PBE0-D3(BJ)//ωB97X-D3(BJ) run on gaseous Mo(N(CH3)2)3(SiHCl2) finished: energy of the triplet relative to the singlet = 3.3 kJ/mol